Computed values

The reaction [C2H2N3]* + Hf(NMe2)4 → NMe2* + [C2H2N3]Hf(NMe2)3 (Hf(NMe2)4 = tetrakis(dimethylamido)hafnium) at a full inhibitor layer of 1,2,4-triazole (bound by triazole + OH* → C2H2N3* + H2O; 3.4 per nm²), less one molecule per cell, on amorphous SiO2 with 4.1 OH per nm² (1.45 nm² cell, gas at 10 Pa) was studied in transition-state theory on rev-vdW-DF2//r2SCAN+rVV10 (remark: not checked against measurements; one patch of a glass that a learned potential made; the slab has a lower form; with estimated vibrations), where its lg(k/s⁻¹) for the reaction starting from the adsorbed state, 250 °C equals 8.7.